r2SCAN+rVV10 run on AlGeTe in P-3m1 finished: formation energy = -0.33 eV atom⁻¹
r2SCAN0 run on Rb2BaCl4 in I-42d finished: formation energy = -2.57 eV atom⁻¹
PBE run on Eu3O3Br2 in P4/nmm finished: formation energy = -2.65 eV atom⁻¹
r2SCAN run on CoBe3B2 in P6/mmm finished: formation energy = 0.15 eV atom⁻¹
HSE06 run on Li5Ni2NbO8 in P2 finished: formation energy = -1.97 eV atom⁻¹
r2SCAN run on KPd2Te3 in R-3m finished: formation energy = -0.63 eV atom⁻¹
r2SCAN run on alpha-LiAlO2 finished: formation energy = -2.97 eV atom⁻¹; vs measured: LiAlO2 (phase not stated): formation enthalpy = -1189.6 kJ/mol (298 K)
r2SCAN run on LaRh2Ge2 in I4/mmm finished: formation energy = -0.97 eV atom⁻¹
r2SCAN run on CsSiBr3 in R3m finished: formation energy = -1.13 eV atom⁻¹
r2SCAN run on Rb2SnTa2O7 in Fmm2 finished: formation energy = -2.55 eV atom⁻¹
r2SCAN run on ThNH in F-43m finished: formation energy = -1.46 eV atom⁻¹
r2SCAN run on TiVO3N in C2/m finished: formation energy = -2.34 eV atom⁻¹
HSE06 run on Cs2LiGaF6 in P-3m1 finished: formation energy = -2.95 eV atom⁻¹
r2SCAN+rVV10 run on magnesiocoulsonite (MgV2O4) finished: formation energy = -2.79 eV atom⁻¹
r2SCAN run on CsPdPb4 in I4/mcm finished: formation energy = -0.27 eV atom⁻¹
r2SCAN+rVV10 run on Tl3BiI6 in C2/m finished: formation energy = -0.60 eV atom⁻¹